DFT results

Formula & Symmetry & Functional & Energy of mixing from Al2BNP2 and Al2BNAs2 in the Cm structure [meV/atom] \\
\hline
Al₂BNAsP & Cm & DFT-PBEsol & -4.062 \\